{"formula": "AlV5", "sg": "Cmmm", "xc": "r2SCAN meta-GGA", "DOS near E_F (about ±0.2 eV) [states/eV per atom]": 0.884}
{"formula": "AgHfPdZn", "sg": "F-43m", "xc": "rMS-RPBEl", "DOS near E_F (about ±0.2 eV) [states/eV per atom]": 0.589, "⟨v_F⟩ [10⁵ m/s]": 4.901}